Relaxed structures from a DFT study of these cases:
- a Si vacancy with added H near the interface of pseudomorphic Si0.5Ge0.5 on Si(001)
- a Si vacancy near the interface of pseudomorphic Si0.5Ge0.5 on Si(001)

They can include metastable forms and reference structures, such as a clean host or a free molecule. Learned potentials proposed many of the starting structures, and made any amorphous part.

A periodic cell (Ge60HSi179, charge -2, net moment 1 μB), relaxed in r2SCAN:
240
Lattice="12.174 0 0 0 12.174 0 0 0 33.1968" pbc="T T T"
Ge 7.899 0.599 0.694
Si 11.58 1.822 0.679
Si 3.034 3.027 0.733
Si 6.662 4.271 0.676
Ge 10.334 5.475 0.671
Ge 1.823 6.674 0.718
Si 5.455 7.969 0.692
Ge 9.107 9.166 0.706
Ge 0.619 10.315 0.705
Si 4.258 11.576 0.728
Ge 0.018 0.025 2.117
Si 3.646 1.212 2.116
Ge 7.244 2.457 2.113
Ge 10.99 3.632 2.104
Si 2.407 4.821 2.117
Ge 6.067 6.114 2.059
Ge 9.779 7.32 2.134
Si 1.221 8.5 2.129
Si 4.886 9.767 2.101
Si 8.474 10.966 2.131
Si 1.859 0.616 3.52
Si 5.441 1.793 3.523
Ge 9.122 3.043 3.527
Si 0.621 4.259 3.526
Ge 4.224 5.477 3.506
Ge 7.894 6.73 3.533
Si 11.63 7.881 3.524
Ge 3.052 9.15 3.515
Si 6.678 10.364 3.517
Ge 10.313 11.558 3.514
Si 6.08 0 4.907
Si 0.022 6.066 4.896
Si 3.646 7.307 4.909
Si 7.284 8.564 4.904
Ge 10.99 9.702 4.913
Si 2.465 11.006 4.911
Ge 9.723 1.213 4.998
Ge 1.222 2.429 4.95
Ge 4.862 3.621 4.95
Ge 8.496 4.874 4.971
Si 7.851 0.615 6.337
Ge 1.844 6.659 6.32
Ge 5.475 7.902 6.298
Ge 9.121 9.089 6.332
Ge 0.645 10.417 6.34
Si 4.267 11.596 6.285
Si 11.576 1.815 6.383
Si 3.038 3.055 6.372
Si 6.688 4.217 6.362
Ge 10.394 5.476 6.357
Si 7.269 2.413 7.729
Si 10.995 3.625 7.737
Ge 1.208 8.524 7.745
Ge 4.857 9.777 7.709
Ge 8.554 10.987 7.735
Si 0.011 0.036 7.792
Ge 3.662 1.214 7.753
Si 2.467 4.848 7.757
Ge 6.088 6.05 7.762
Si 9.723 7.278 7.768
Ge 9.137 3.01 9.094
Si 7.927 6.687 9.137
Si 1.826 0.615 9.168
Si 5.492 1.859 9.157
Ge 0.635 4.236 9.17
Si 4.253 5.437 9.16
Ge 11.533 7.902 9.188
Ge 3.042 9.148 9.188
Ge 6.706 10.364 9.162
Si 10.387 11.545 9.153
Si 4.843 3.634 10.548
Ge 8.523 4.864 10.535
Si 2.416 10.995 10.546
Ge 6.116 0.057 10.589
Ge 9.753 1.178 10.57
Si 1.276 2.409 10.582
Si 0.047 6.079 10.572
Ge 3.675 7.259 10.588
Ge 7.323 8.492 10.577
Si 10.928 9.751 10.567
Ge 0.603 10.358 11.949
Si 7.947 0.611 12.022
Ge 11.626 1.796 11.991
Si 3.063 3.035 11.971
Ge 6.674 4.209 11.974
Ge 10.384 5.492 11.955
Si 1.839 6.633 11.975
Si 5.502 7.878 11.983
Si 9.137 9.177 11.971
Ge 4.227 11.592 11.968
Si 3.661 1.246 13.372
Si 7.339 2.407 13.398
Ge 10.979 3.656 13.415
Si 2.45 4.84 13.369
Ge 6.068 6.07 13.426
Ge 9.701 7.335 13.382
Ge 1.25 8.481 13.352
Ge 4.904 9.719 13.362
Si 8.573 10.973 13.372
Si 0.021 12.143 13.413
Ge 1.871 0.583 14.789
Ge 5.491 1.799 14.806
Si 9.118 3.068 14.776
Si 0.658 4.266 14.773
Si 4.223 5.44 14.808
Si 7.912 6.663 14.812
Ge 11.57 7.936 14.8
Ge 3.086 9.072 14.825
Ge 6.754 10.368 14.794
Si 10.379 11.552 14.764
Ge 9.755 1.231 16.149
Ge 1.251 2.457 16.203
Si 4.876 3.654 16.186
Si 8.518 4.854 16.18
Ge 0.025 6.062 16.206
Si 3.687 7.239 16.218
Ge 7.308 8.482 16.226
Si 10.986 9.775 16.182
Si 6.094 12.147 16.242
Ge 2.541 10.936 16.284
Si 7.925 0.625 17.547
Si 9.193 9.128 17.548
Si 11.579 1.833 17.578
Si 3.106 3.023 17.595
Si 6.695 4.245 17.555
Si 10.325 5.459 17.568
Si 1.865 6.691 17.593
Si 5.444 7.922 17.631
Si 0.62 10.346 17.579
Si 4.405 11.453 17.735
Si 8.645 10.995 18.849
Si 0.045 0.016 18.931
Si 7.288 2.42 18.935
Si 10.945 3.647 18.934
Si 2.458 4.853 18.942
Si 6.092 6.066 18.913
Si 9.731 7.297 18.928
Si 1.241 8.524 18.944
Si 3.729 1.192 18.954
Si 5.121 9.67 19.2
H 7.508 10.643 19.736
Si 1.87 0.611 20.284
Si 9.114 3.046 20.286
Si 0.608 4.259 20.281
Si 4.27 5.482 20.302
Si 7.872 6.753 20.292
Si 11.565 7.912 20.277
Si 3.088 9.144 20.278
Si 10.394 11.597 20.277
Si 5.519 1.761 20.364
Si 7.094 8.696 21.413
Si 6.118 11.959 21.521
Si 9.696 1.213 21.65
Si 1.21 2.429 21.639
Si 4.874 3.639 21.633
Si 8.495 4.895 21.617
Si 12.156 6.085 21.64
Si 3.621 7.309 21.649
Si 10.916 9.739 21.629
Si 2.445 10.953 21.653
Si 7.811 0.602 22.946
Si 8.979 9.157 22.863
Si 11.537 1.833 22.989
Si 3.039 3.046 22.996
Si 6.683 4.276 22.997
Si 10.314 5.494 22.986
Si 1.801 6.695 23.001
Si 5.473 7.943 22.951
Si 0.583 10.355 22.98
Si 4.295 11.608 22.967
Si 7.299 2.434 24.335
Si 10.933 3.667 24.348
Si 6.066 6.119 24.33
Si 9.678 7.363 24.283
Si 1.189 8.533 24.348
Si 4.843 9.758 24.324
Si 8.485 10.969 24.304
Si 12.15 0.006 24.351
Si 3.63 1.212 24.352
Si 2.417 4.87 24.355
Si 1.801 0.627 25.711
Si 5.464 1.838 25.696
Si 9.109 3.054 25.71
Si 0.586 4.272 25.71
Si 4.249 5.491 25.701
Si 7.895 6.714 25.69
Si 11.513 7.931 25.678
Si 3.027 9.145 25.695
Si 6.673 10.355 25.686
Si 10.307 11.567 25.687
Si 6.069 0.006 27.054
Si 9.719 1.221 27.063
Si 1.19 2.447 27.075
Si 4.857 3.66 27.062
Si 8.507 4.888 27.061
Si 12.141 6.11 27.055
Si 3.628 7.317 27.058
Si 7.283 8.535 27.057
Si 10.929 9.752 27.06
Si 2.414 10.968 27.06
Si 7.89 0.615 28.424
Si 11.543 1.833 28.433
Si 3.028 3.055 28.425
Si 6.682 4.268 28.426
Si 10.328 5.491 28.43
Si 1.801 6.711 28.42
Si 5.458 7.916 28.417
Si 9.106 9.14 28.427
Si 0.589 10.36 28.418
Si 4.244 11.574 28.419
Si 12.169 0.009 29.791
Si 3.636 1.225 29.785
Si 7.285 2.438 29.793
Si 10.939 3.661 29.793
Si 2.421 4.884 29.785
Si 6.065 6.092 29.786
Si 9.716 7.314 29.792
Si 1.201 8.54 29.785
Si 4.853 9.743 29.776
Si 8.504 10.969 29.792
Si 0.605 4.259 31.148
Si 11.548 7.925 31.142
Si 3.035 9.139 31.148
Si 6.671 10.354 31.145
Si 10.342 11.578 31.145
Si 1.824 0.61 31.162
Si 5.453 1.834 31.158
Si 9.114 3.044 31.153
Si 4.245 5.486 31.161
Si 7.885 6.702 31.152
Si 9.756 1.227 32.516
Si 1.225 2.439 32.528
Si 4.835 3.654 32.533
Si 8.473 4.861 32.503
Si 12.169 6.095 32.483
Si 3.657 7.324 32.517
Si 7.267 8.53 32.51
Si 10.946 9.752 32.497
Si 2.462 10.963 32.525
Si 6.046 12.171 32.51

A periodic cell (Ge60HSi179, charge -2, net moment 1 μB), relaxed in r2SCAN:
240
Lattice="12.174 0 0 0 12.174 0 0 0 33.1968" pbc="T T T"
Ge 7.909 0.6 0.689
Si 11.59 1.823 0.674
Si 3.044 3.027 0.727
Si 6.672 4.271 0.67
Ge 10.344 5.476 0.667
Ge 1.832 6.675 0.714
Si 5.464 7.969 0.687
Ge 9.117 9.166 0.701
Ge 0.628 10.315 0.7
Si 4.268 11.577 0.723
Ge 0.027 0.025 2.112
Si 3.655 1.212 2.111
Ge 7.253 2.458 2.108
Ge 10.999 3.632 2.1
Si 2.416 4.821 2.112
Ge 6.076 6.114 2.054
Ge 9.787 7.321 2.131
Si 1.23 8.5 2.125
Si 4.894 9.767 2.097
Si 8.483 10.966 2.126
Si 1.867 0.616 3.515
Si 5.449 1.793 3.518
Ge 9.131 3.042 3.523
Si 0.63 4.259 3.522
Ge 4.233 5.476 3.502
Ge 7.903 6.729 3.529
Si 11.639 7.88 3.521
Ge 3.06 9.149 3.511
Si 6.686 10.363 3.512
Ge 10.322 11.557 3.511
Ge 1.23 2.428 4.946
Ge 4.87 3.619 4.946
Si 0.03 6.065 4.893
Si 3.654 7.305 4.906
Si 7.291 8.563 4.9
Ge 10.998 9.701 4.911
Si 2.472 11.005 4.907
Si 6.087 12.173 4.903
Ge 9.731 1.212 4.995
Ge 8.505 4.872 4.968
Si 7.858 0.613 6.333
Ge 1.852 6.657 6.317
Ge 5.482 7.901 6.295
Ge 9.128 9.087 6.329
Ge 0.653 10.416 6.337
Si 4.274 11.594 6.281
Si 11.584 1.814 6.379
Si 3.046 3.053 6.368
Si 6.696 4.215 6.357
Ge 10.403 5.474 6.355
Ge 3.669 1.212 7.749
Si 7.277 2.41 7.725
Si 11.002 3.622 7.735
Ge 1.215 8.521 7.742
Ge 4.863 9.775 7.706
Ge 8.56 10.985 7.731
Si 0.018 0.035 7.788
Si 2.474 4.845 7.754
Ge 6.096 6.047 7.758
Si 9.73 7.276 7.765
Ge 9.144 3.007 9.092
Si 7.934 6.684 9.134
Si 10.394 11.543 9.149
Si 1.834 0.612 9.165
Si 5.499 1.856 9.153
Ge 0.643 4.232 9.168
Si 4.261 5.434 9.156
Ge 11.54 7.899 9.186
Ge 3.048 9.146 9.185
Ge 6.712 10.361 9.158
Si 4.852 3.63 10.545
Ge 8.529 4.861 10.532
Si 2.419 10.992 10.545
Ge 6.122 0.054 10.586
Ge 9.758 1.173 10.567
Si 1.284 2.405 10.582
Si 0.052 6.074 10.57
Ge 3.682 7.255 10.584
Ge 7.329 8.49 10.575
Si 10.933 9.748 10.564
Ge 0.606 10.356 11.949
Si 7.952 0.605 12.02
Ge 11.631 1.789 11.989
Si 3.074 3.029 11.97
Ge 6.682 4.205 11.972
Ge 10.391 5.484 11.954
Si 1.845 6.631 11.971
Si 5.507 7.876 11.98
Si 9.142 9.176 11.969
Ge 4.233 11.587 11.964
Ge 1.251 8.476 13.35
Si 3.671 1.239 13.373
Si 7.346 2.402 13.396
Ge 10.975 3.643 13.415
Si 2.456 4.836 13.364
Ge 6.077 6.069 13.422
Ge 9.711 7.332 13.374
Ge 4.912 9.717 13.361
Si 8.577 10.969 13.374
Si 0.017 12.137 13.416
Ge 1.873 0.579 14.784
Ge 5.506 1.784 14.807
Si 9.121 3.04 14.787
Si 0.659 4.261 14.762
Si 4.23 5.438 14.801
Si 7.923 6.665 14.804
Ge 11.569 7.945 14.802
Ge 3.088 9.073 14.818
Ge 6.758 10.362 14.799
Si 10.377 11.551 14.773
Ge 9.714 1.197 16.189
Ge 1.238 2.451 16.194
Si 4.883 3.644 16.172
Si 8.531 4.85 16.16
Ge 0.028 6.059 16.188
Si 3.688 7.239 16.209
Ge 7.346 8.483 16.228
Si 10.96 9.772 16.194
Ge 2.53 10.931 16.283
Si 6.122 12.143 16.258
Si 6.711 4.229 17.529
Si 7.943 0.485 17.647
Si 11.568 1.817 17.569
Si 3.101 3.023 17.572
Si 10.333 5.457 17.552
Si 1.862 6.691 17.58
Si 5.467 7.901 17.601
Si 9.174 9.194 17.602
Si 0.605 10.348 17.573
Si 4.41 11.445 17.715
Si 0.005 0.002 18.935
Si 3.705 1.184 18.927
Si 7.323 2.398 18.894
Si 10.949 3.643 18.917
Si 2.458 4.852 18.926
Si 6.103 6.048 18.893
Si 9.737 7.305 18.889
Si 1.221 8.52 18.93
Si 8.361 10.823 19.086
Si 5.115 9.64 19.154
Si 3.078 9.138 20.241
Si 10.3 11.554 20.206
Si 1.848 0.613 20.265
Si 5.484 1.895 20.283
Si 9.118 3.054 20.274
Si 0.608 4.262 20.267
Si 4.267 5.508 20.279
Si 7.889 6.747 20.253
Si 11.551 7.911 20.265
H 6.461 11.191 20.811
Si 7.144 8.714 21.328
Si 9.733 1.206 21.604
Si 1.217 2.436 21.624
Si 4.862 3.698 21.642
Si 8.506 4.908 21.604
Si 12.164 6.091 21.625
Si 3.633 7.329 21.635
Si 10.919 9.757 21.602
Si 2.432 10.949 21.614
Si 6.048 0.131 21.705
Si 8.996 9.152 22.836
Si 5.517 7.958 22.9
Si 7.918 0.655 23.008
Si 11.55 1.834 22.971
Si 3.034 3.06 22.989
Si 6.696 4.301 22.989
Si 10.326 5.501 22.976
Si 1.814 6.7 22.983
Si 0.584 10.351 22.96
Si 4.229 11.589 23.001
Si 12.16 0.005 24.331
Si 10.944 3.67 24.333
Si 2.423 4.883 24.35
Si 6.074 6.142 24.316
Si 9.688 7.368 24.273
Si 1.199 8.535 24.333
Si 4.869 9.739 24.313
Si 8.504 10.95 24.302
Si 3.629 1.236 24.357
Si 7.306 2.476 24.356
Si 1.802 0.626 25.706
Si 5.471 1.845 25.7
Si 9.13 3.068 25.714
Si 0.592 4.277 25.702
Si 4.262 5.498 25.69
Si 7.906 6.721 25.68
Si 11.525 7.934 25.667
Si 3.039 9.142 25.68
Si 6.684 10.36 25.683
Si 10.324 11.566 25.679
Si 12.15 6.115 27.047
Si 2.429 10.966 27.049
Si 6.08 0.01 27.051
Si 9.73 1.221 27.055
Si 1.201 2.454 27.067
Si 4.863 3.671 27.059
Si 8.516 4.899 27.059
Si 3.639 7.319 27.051
Si 7.295 8.538 27.051
Si 10.943 9.752 27.054
Si 7.902 0.618 28.419
Si 11.555 1.833 28.425
Si 3.037 3.058 28.421
Si 6.692 4.273 28.421
Si 10.339 5.496 28.426
Si 1.812 6.713 28.412
Si 5.469 7.92 28.41
Si 9.118 9.144 28.421
Si 0.603 10.36 28.411
Si 4.253 11.576 28.414
Si 0.007 0.01 29.783
Si 3.645 1.228 29.78
Si 7.295 2.441 29.787
Si 10.951 3.662 29.785
Si 2.43 4.888 29.779
Si 6.074 6.096 29.781
Si 9.725 7.318 29.787
Si 1.212 8.54 29.78
Si 4.864 9.745 29.77
Si 8.514 10.971 29.787
Si 9.126 3.046 31.146
Si 0.615 4.261 31.143
Si 7.895 6.705 31.148
Si 11.558 7.927 31.136
Si 3.045 9.141 31.143
Si 6.681 10.356 31.14
Si 10.353 11.579 31.139
Si 1.834 0.611 31.158
Si 5.463 1.836 31.152
Si 4.255 5.489 31.155
Si 9.766 1.228 32.51
Si 1.235 2.441 32.522
Si 4.845 3.656 32.527
Si 8.483 4.863 32.497
Si 0.004 6.097 32.479
Si 3.667 7.326 32.513
Si 7.277 8.531 32.506
Si 10.955 9.753 32.492
Si 2.471 10.963 32.52
Si 6.055 12.172 32.505

A periodic cell (Ge60HSi179, charge -1), relaxed in r2SCAN:
240
Lattice="12.174 0 0 0 12.174 0 0 0 33.1968" pbc="T T T"
Ge 7.896 0.603 0.696
Si 11.577 1.825 0.681
Si 3.032 3.03 0.733
Si 6.659 4.274 0.675
Ge 10.332 5.477 0.674
Ge 1.822 6.677 0.721
Si 5.454 7.971 0.694
Ge 9.105 9.168 0.709
Ge 0.618 10.319 0.706
Si 4.257 11.58 0.729
Ge 0.018 0.028 2.118
Si 3.646 1.215 2.116
Ge 7.242 2.461 2.113
Ge 10.989 3.634 2.106
Si 2.408 4.823 2.118
Ge 6.068 6.117 2.06
Ge 9.779 7.323 2.136
Si 1.222 8.503 2.13
Si 4.886 9.77 2.102
Si 8.474 10.969 2.132
Si 1.86 0.617 3.52
Si 5.441 1.793 3.524
Ge 9.122 3.043 3.527
Si 0.622 4.259 3.527
Ge 4.227 5.476 3.508
Ge 7.896 6.729 3.534
Si 11.632 7.881 3.525
Ge 3.054 9.15 3.515
Si 6.679 10.364 3.517
Ge 10.314 11.558 3.515
Si 6.082 -0.001 4.907
Ge 1.225 2.429 4.95
Si 0.025 6.066 4.896
Si 3.649 7.306 4.909
Si 7.287 8.563 4.904
Ge 10.992 9.701 4.914
Si 2.468 11.005 4.91
Ge 9.725 1.213 4.998
Ge 4.866 3.619 4.952
Ge 8.499 4.873 4.972
Si 7.855 0.611 6.337
Ge 1.849 6.656 6.319
Ge 5.479 7.898 6.298
Ge 9.125 9.085 6.332
Ge 0.649 10.415 6.338
Si 4.271 11.592 6.284
Si 11.58 1.812 6.382
Si 3.042 3.051 6.371
Si 6.694 4.212 6.364
Ge 10.399 5.473 6.357
Si 7.278 2.407 7.731
Si 11.002 3.621 7.737
Ge 1.215 8.521 7.741
Ge 4.864 9.773 7.707
Ge 8.559 10.983 7.734
Si 0.017 0.033 7.791
Ge 3.669 1.211 7.75
Si 2.474 4.845 7.755
Ge 6.094 6.045 7.761
Si 9.729 7.273 7.768
Ge 9.148 3.001 9.097
Si 7.934 6.678 9.136
Si 1.834 0.609 9.165
Si 5.498 1.852 9.156
Ge 0.644 4.23 9.168
Si 4.261 5.429 9.159
Ge 11.542 7.897 9.185
Ge 3.05 9.141 9.183
Ge 6.713 10.356 9.16
Si 10.394 11.539 9.152
Si 4.851 3.626 10.549
Ge 8.531 4.854 10.534
Si 2.425 10.988 10.54
Ge 6.126 0.05 10.586
Ge 9.768 1.168 10.575
Si 1.286 2.403 10.579
Si 0.057 6.074 10.566
Ge 3.683 7.252 10.584
Ge 7.331 8.484 10.575
Si 10.935 9.744 10.564
Ge 10.398 5.484 11.948
Ge 0.614 10.351 11.941
Si 7.957 0.602 12.019
Ge 11.646 1.783 11.996
Si 3.071 3.024 11.972
Ge 6.683 4.197 11.973
Si 1.85 6.623 11.971
Si 5.511 7.867 11.979
Si 9.146 9.166 11.968
Ge 4.236 11.584 11.963
Ge 1.255 8.473 13.341
Si 3.673 1.233 13.373
Si 7.35 2.396 13.399
Ge 10.996 3.65 13.408
Si 2.455 4.828 13.368
Ge 6.077 6.058 13.422
Ge 9.712 7.322 13.377
Ge 4.913 9.709 13.354
Si 8.586 10.964 13.367
Si 0.051 12.127 13.419
Ge 1.902 0.561 14.813
Ge 5.501 1.784 14.807
Si 9.135 3.067 14.764
Si 0.669 4.253 14.777
Si 4.233 5.417 14.8
Si 7.923 6.646 14.805
Ge 11.582 7.924 14.793
Ge 3.093 9.058 14.812
Ge 6.763 10.357 14.783
Si 10.397 11.545 14.752
Ge 9.789 1.234 16.124
Ge 1.27 2.444 16.21
Si 4.885 3.636 16.187
Si 8.526 4.84 16.18
Ge 0.023 6.051 16.206
Si 3.667 7.215 16.194
Ge 7.323 8.471 16.209
Si 11.004 9.77 16.168
Si 6.121 12.132 16.241
Ge 2.575 10.897 16.311
Si 7.961 0.637 17.513
Si 9.207 9.129 17.529
Si 11.59 1.835 17.577
Si 3.127 2.997 17.605
Si 6.705 4.215 17.554
Si 10.32 5.463 17.573
Si 1.863 6.669 17.594
Si 5.451 7.846 17.579
Si 0.627 10.339 17.583
Si 4.465 11.419 17.77
Si 8.672 11.013 18.808
Si 0.049 0.016 18.928
Si 7.308 2.395 18.933
Si 10.946 3.65 18.932
Si 2.462 4.83 18.945
Si 6.093 6.031 18.908
Si 9.716 7.311 18.926
Si 1.225 8.506 18.936
Si 3.747 1.153 18.97
Si 5.104 9.517 19.191
H 7.487 10.693 19.643
Si 1.872 0.596 20.289
Si 9.102 3.098 20.286
Si 0.605 4.256 20.285
Si 4.28 5.429 20.305
Si 7.811 6.87 20.274
Si 11.546 7.921 20.28
Si 3.062 9.091 20.297
Si 10.387 11.626 20.274
Si 5.565 1.663 20.364
Si 6.912 8.905 21.337
Si 1.214 2.425 21.64
Si 4.897 3.572 21.638
Si 8.46 4.975 21.605
Si 12.137 6.088 21.638
Si 10.896 9.763 21.623
Si 9.696 1.255 21.65
Si 3.595 7.255 21.661
Si 2.444 10.934 21.655
Si 6.18 11.893 21.665
Si 8.916 9.228 22.817
Si 5.42 7.987 22.94
Si 7.858 0.642 23.01
Si 11.539 1.846 22.992
Si 3.039 3.043 22.997
Si 6.678 4.295 22.99
Si 10.289 5.517 22.978
Si 1.771 6.685 23.012
Si 0.57 10.358 22.981
Si 4.27 11.588 23.008
Si 9.629 7.398 24.244
Si 10.922 3.686 24.342
Si 6.062 6.149 24.305
Si 1.172 8.537 24.349
Si 8.494 10.986 24.338
Si 12.146 0.014 24.352
Si 3.625 1.224 24.364
Si 7.294 2.477 24.359
Si 2.409 4.869 24.356
Si 4.809 9.756 24.368
Si 1.795 0.632 25.717
Si 5.459 1.853 25.705
Si 9.112 3.071 25.721
Si 0.574 4.28 25.709
Si 4.242 5.517 25.686
Si 7.882 6.733 25.682
Si 11.477 7.952 25.657
Si 2.993 9.146 25.723
Si 6.663 10.365 25.698
Si 10.318 11.574 25.708
Si 12.119 6.125 27.039
Si 6.063 0.019 27.062
Si 9.716 1.233 27.071
Si 1.181 2.458 27.076
Si 4.852 3.684 27.056
Si 8.5 4.906 27.06
Si 3.615 7.32 27.069
Si 7.274 8.544 27.064
Si 10.925 9.756 27.072
Si 2.4 10.979 27.075
Si 7.886 0.624 28.429
Si 11.54 1.84 28.439
Si 3.022 3.072 28.419
Si 6.676 4.282 28.425
Si 10.321 5.502 28.43
Si 1.781 6.719 28.417
Si 5.449 7.924 28.422
Si 9.098 9.147 28.433
Si 0.581 10.365 28.433
Si 4.236 11.584 28.424
Si 12.161 0.017 29.799
Si 3.631 1.24 29.784
Si 7.28 2.449 29.792
Si 10.934 3.67 29.794
Si 2.407 4.894 29.783
Si 6.059 6.101 29.79
Si 9.711 7.322 29.796
Si 1.197 8.544 29.793
Si 4.848 9.752 29.779
Si 8.499 10.977 29.797
Si 11.544 7.93 31.147
Si 6.667 10.361 31.148
Si 1.821 0.619 31.163
Si 5.449 1.843 31.157
Si 9.11 3.051 31.153
Si 0.598 4.265 31.152
Si 4.236 5.494 31.159
Si 7.881 6.708 31.155
Si 3.032 9.144 31.153
Si 10.336 11.583 31.151
Si 6.043 0.004 32.511
Si 9.751 1.234 32.519
Si 1.221 2.445 32.53
Si 4.829 3.662 32.532
Si 8.47 4.867 32.505
Si 12.166 6.1 32.488
Si 3.655 7.329 32.52
Si 7.265 8.535 32.513
Si 10.943 9.757 32.502
Si 2.46 10.97 32.526
